- the aqueous cleavage of the Si-H bond of SiH(GeH3)2-H (a cluster model of SiGe) by HF2⁻, 3 further explicit waters, etchant at 1 mol/L, associative path: ωB97M-V/SMD//B3LYP-D4 (remark: this method missed its lab check) electronic energy of the pre-reaction complex with respect to the separated reactants -23.6 kJ/mol, electronic energy of the first transition state (Si-F bond formation) relative to the separated reactants 2.4 kJ/mol, electronic energy of the adduct intermediate relative to the separated reactants 0.8 kJ/mol, ΔEel(TS2, Si–H cleavage + H transfer) vs. separated reactants 29.5 kJ/mol, electronic energy of the exit-channel complex relative to the separated-reactant asymptote -84.0 kJ/mol
- the aqueous cleavage of the Si-O bond of Si(CH2NH2)(OH)2-OSiH3 (a cluster model of a low-k film or a silane's monolayer) by water (helped by H3PO4), 3 further explicit waters, etchant at 1 mol/L, associative path: ωB97M-V/SMD//B3LYP-D4 (remark: this method missed its lab check) electronic energy of the pre-reaction complex with respect to the separated reactants -116.0 kJ/mol, electronic energy of the first transition state (Si-O bond formation) relative to the separated reactants -87.6 kJ/mol, electronic energy of the first intermediate (adduct) relative to the separated reactants -91.5 kJ/mol, electronic energy ΔE of the second TS (transfer of H) measured from the separated reactants -67.4 kJ/mol, ΔE_elec of INT2 (adduct) vs. separated reactants -76.9 kJ/mol, electronic energy at the third saddle point (breaking Si···O bond, transfer of H) with the separated reactants taken as zero -62.6 kJ/mol
- wet-etch step in which HCl in water breaks the Ga-N bond of the GaN cluster model Ga(OH)₂(H₂O)-NHGa(OH)₂(H₂O), 3 additional explicit water molecules, 1 M preassociated etchant, incoming ligand binds to the metal first: ωB97M-V/SMD//B3LYP-D4 (remark: this method missed its lab check; includes the metal's uptake of water; the metal may hold too few waters; forms with a further bridge, which can be much lower, were left out) electronic energy of the pre-reaction complex with respect to the separated reactants -92.9 kJ/mol, ΔEel of the intermediate vs. separated reactants (scissile bond intact, new non-aqua ligand on the metal) -119.1 kJ/mol, electronic energy ΔE of the second TS (rupture of the Ga–N bond) measured from the separated reactants -59.4 kJ/mol, electronic energy of the exit-channel complex relative to the separated-reactant asymptote -131.3 kJ/mol
- aqueous reaction of the HF₂⁻ ion with Zr(OH)₃-NHZr(OH)₃ (a model cluster for the oxidised surface of zirconium nitride) that breaks the Zr–N bond, 3 additional explicit water molecules, 1 M etchant, pathway in which the metal first binds the incoming group: ωB97M-V/SMD//B3LYP-D4 (remark: this method missed its lab check; includes the metal's uptake of water; the metal may hold too few waters; forms with a further bridge, which can be much lower, were left out) electronic energy of the pre-reaction complex with respect to the separated reactants -190.9 kJ/mol, electronic energy of the first transition state (Zr-F bond formation) relative to the separated reactants -178.0 kJ/mol, Eel(INT1, bond intact, new non-water group on the metal) − Eel(separated reactants) -253.4 kJ/mol, second-transition-state electronic energy ΔE measured from the isolated reactants (Zr–F bond making) -225.1 kJ/mol, second-intermediate electronic energy (bond not yet cleaved, incoming non-water group coordinated to the metal, zero at infinitely separated reactants) -294.5 kJ/mol, electronic energy of the exit-channel complex relative to the separated-reactant asymptote -294.2 kJ/mol
- the aqueous cleavage of the Si-O bond of Si(OSiH3)F2-OSiH3 (a cluster model of SiO2) by NH2OH (by its O), 3 further explicit waters, etchant at 1 mol/L, associative path: ωB97M-V/SMD//B3LYP-D4 (remark: this method missed its lab check) electronic energy of the pre-reaction complex with respect to the separated reactants -39.2 kJ/mol, electronic energy of the first transition state (Si-O bond formation) relative to the separated reactants -33.9 kJ/mol, electronic energy of the first intermediate (adduct) relative to the separated reactants -66.4 kJ/mol, second-transition-state electronic energy ΔE measured from the isolated reactants (Si–O bond making) -40.8 kJ/mol, ΔE_elec of INT2 (adduct) vs. separated reactants -63.5 kJ/mol, E(TS3) − E(separated reactants) for the step with 3 H transfers -26.2 kJ/mol
- the aqueous cleavage of the Al-O bond of AlF2(H2O)-OAl(OH)2(H2O) (a cluster model of Al2O3) by HF with H3O⁺, 3 further explicit waters, etchant at 1 mol/L, its parts already together, a path on which the metal first binds the new group: ωB97M-V/SMD//B3LYP-D4 (remark: this method missed its lab check; includes the metal's uptake of water; the metal may hold too few waters; forms with a further bridge, which can be much lower, were left out) electronic energy of the pre-reaction complex with respect to the separated reactants -114.1 kJ/mol, electronic energy of the first transition state (Al-F bond formation) relative to the separated reactants -87.7 kJ/mol, ΔEel of the intermediate vs. separated reactants (scissile bond intact, new non-aqua ligand on the metal) -158.0 kJ/mol, electronic energy ΔE of the second TS (rupture of the Al–O bond) measured from the separated reactants -128.7 kJ/mol, electronic energy of the exit-channel complex relative to the separated-reactant asymptote -119.8 kJ/mol
- aqueous Si–N bond hydrolysis in the silicon nitride model cluster Si(NH₂)₃-NH₂ with assistance from H₂PO₄⁻, 1 M etchant, 3 more waters treated explicitly, associative channel: ωB97M-V/SMD//B3LYP-D4 (remark: this method missed its lab check) electronic energy of the pre-reaction complex with respect to the separated reactants -48.3 kJ/mol, electronic energy of the first transition state (Si-O bond formation) relative to the separated reactants -36.6 kJ/mol, electronic energy of the first intermediate (adduct) relative to the separated reactants -92.1 kJ/mol, ΔE(TS2, 2 H transfers) relative to separated reactants -59.1 kJ/mol, ΔE_elec of INT2 (adduct) vs. separated reactants -123.0 kJ/mol, E_elec of the Si–O bond-forming transition state TS3 relative to the sum of the isolated reactant energies -52.1 kJ/mol
- aqueous reaction of the HF₂⁻ ion with Ge(OH)₃-NH₂ (a model cluster for the oxidised surface of germanium nitride) that breaks the Ge–N bond, 1 M etchant, 3 more waters treated explicitly, associative channel: ωB97M-V/SMD//B3LYP-D4 (remark: this method missed its lab check) electronic energy of the pre-reaction complex with respect to the separated reactants -64.8 kJ/mol, electronic energy of the first transition state (Ge-F bond formation) relative to the separated reactants -53.9 kJ/mol, electronic energy of the first intermediate (adduct) relative to the separated reactants -109.4 kJ/mol, second-transition-state electronic energy ΔE measured from the isolated reactants (Ge–F bond making) -77.3 kJ/mol, ΔE_elec of INT2 (adduct) vs. separated reactants -111.8 kJ/mol, electronic energy of the third transition state (Ge–N bond breaking) with respect to the separated reactants -78.0 kJ/mol
- Si(OH)F₂–OSiH₃ + H2O (aqueous Si–O cleavage assisted by H₂SO₄, SiO₂ cluster model), explicit solvation by 3 extra waters, 1 molar etchant in preassociated form, associative channel: ωB97M-V/SMD//B3LYP-D4 (remark: this method missed its lab check) electronic energy of the pre-reaction complex with respect to the separated reactants -43.5 kJ/mol, electronic energy of the first transition state (Si-O bond formation) relative to the separated reactants -15.7 kJ/mol, electronic energy of the first intermediate (adduct) relative to the separated reactants -29.2 kJ/mol, ΔE(TS2, 2 H transfers) relative to separated reactants -6.2 kJ/mol, ΔE_elec of INT2 (adduct) vs. separated reactants -22.3 kJ/mol, electronic energy of the third transition state (Si–O bond breaking) with respect to the separated reactants -18.0 kJ/mol
- the aqueous cleavage of the In-N bond of In(OH)F(H2O)-NHIn(OH)2(H2O) (a cluster model of InN) by acid hydrolysis with H3O⁺, 3 further explicit waters, etchant at 1 mol/L, hydrolysis: ωB97M-V/SMD//B3LYP-D4 (remark: this method missed its lab check; includes the metal's uptake of water; the metal may hold too few waters; forms with a further bridge, which can be much lower, were left out) electronic energy of the pre-reaction complex with respect to the separated reactants -160.0 kJ/mol, electronic energy of the transition state relative to the separated reactants (In-N breaks and 2 H transfers) -80.5 kJ/mol, electronic energy of the exit-channel complex relative to the separated-reactant asymptote -146.5 kJ/mol
- aqueous oxidation of the Ge-Si bond of GeH2-Si on an edge of a ten-atom cage cut from silicon and capped with H, as on a (100) face, with Si elsewhere (a cluster model of SiGe) by HO2⁻, reactants plus 3 explicit H2O, etchant conc. 1 M, multistep oxidative route: ωB97M-V/SMD//B3LYP-D4 (remark: this method missed its lab check) electronic energy of the pre-reaction complex with respect to the separated reactants -29.1 kJ/mol, electronic energy of the first transition state (Si-O bond formation) relative to the separated reactants -22.9 kJ/mol, electronic energy of the intermediate relative to the separated reactants (with the bond whole) -52.9 kJ/mol, electronic energy of the second transition state relative to the separated reactants (Ge-O forms, Ge-Si breaks and O-O breaks) 6.4 kJ/mol, electronic energy of the exit-channel complex relative to the separated-reactant asymptote -445.6 kJ/mol
- Si–N bond cleavage by F⁻ in the silicon nitride cluster model Si(NH₂)(OH)₂-NH₂ in aqueous solution, 1 M etchant, 3 more waters treated explicitly, associative channel: ωB97M-V/SMD//B3LYP-D4 (remark: this method missed its lab check) electronic energy of the pre-reaction complex with respect to the separated reactants -58.4 kJ/mol, electronic energy of the first transition state (Si-F bond formation) relative to the separated reactants -20.2 kJ/mol, electronic energy of the first intermediate (adduct) relative to the separated reactants -47.4 kJ/mol, electronic energy ΔE of the second TS (transfer of H) measured from the separated reactants -29.1 kJ/mol, ΔE_elec of INT2 (adduct) vs. separated reactants -49.6 kJ/mol, electronic energy of the hydrogen-transfer transition state (TS3) referenced to the infinitely separated reactants -38.0 kJ/mol
- aqueous cleavage of the Si-N bond of SiF3-NHSiH3 (a cluster model of silicon nitride) by water (helped by acetic acid), 1 M etchant, 3 more waters treated explicitly, associative channel: ωB97M-V/SMD//B3LYP-D4 (remark: this method missed its lab check) electronic energy of the pre-reaction complex with respect to the separated reactants -33.0 kJ/mol, electronic energy of the first intermediate (adduct) relative to the separated reactants -49.0 kJ/mol, electronic energy ΔE of the second TS (transfer of H) measured from the separated reactants -47.4 kJ/mol, ΔE_elec of INT2 (adduct) vs. separated reactants -59.9 kJ/mol, E(TS3) − E(separated reactants) for the step with 2 H transfers -34.4 kJ/mol, electronic energy of INT3 (adduct) relative to the separated reactants -83.2 kJ/mol
- Ge–H bond scission by HF₂⁻(aq) in the GeH(GeH₃)(OH)-H cluster model of germanium, explicit solvation by 3 extra waters, 1 molar etchant, direct channel, not via an adduct: ωB97M-V/SMD//B3LYP-D4 (remark: this method missed its lab check) electronic energy of the pre-reaction complex with respect to the separated reactants -35.0 kJ/mol, electronic energy of the transition state relative to the separated reactants (Ge-F forms, Ge-H breaks and H transfer) 60.5 kJ/mol, electronic energy of the exit-channel complex relative to the separated-reactant asymptote -51.8 kJ/mol
- the aqueous cleavage of the Si-O bond of Si(OH)2-O in the ring Si(OH)2O(Si(OH)2O) (a cluster model of strained SiO2) by acid hydrolysis with H3O⁺, 3 further explicit waters, etchant at 1 mol/L, associative path: ωB97M-V/SMD//B3LYP-D4 (remark: this method missed its lab check; probably too high, as the hydronium must stay beside the bond) electronic energy of the pre-reaction complex with respect to the separated reactants -46.2 kJ/mol, electronic energy of the first transition state (Si-O bond formation) relative to the separated reactants -29.6 kJ/mol, electronic energy of the adduct intermediate relative to the separated reactants -47.0 kJ/mol, electronic energy of the exit-channel complex relative to the separated-reactant asymptote -127.9 kJ/mol
- aqueous oxidation of the Si-C bond of Si(OH)3-CH2SiH3 (a cluster model of SiC or SiCO) by H2O2, reactants plus 3 explicit H2O, etchant conc. 1 M, multistep oxidative route: ωB97M-V/SMD//B3LYP-D4 (remark: this method missed its lab check) electronic energy of the pre-reaction complex with respect to the separated reactants -43.2 kJ/mol, ΔE_elec of TS1 (Si–O formation, 2 H transfers) vs. separated reactants 37.6 kJ/mol, electronic energy of the adduct intermediate relative to the separated reactants 28.1 kJ/mol, electronic energy of the second transition state relative to the separated reactants (C-O forms, Si-C breaks, O-O breaks and H transfer) 106.9 kJ/mol, electronic energy of the exit-channel complex relative to the separated-reactant asymptote -356.9 kJ/mol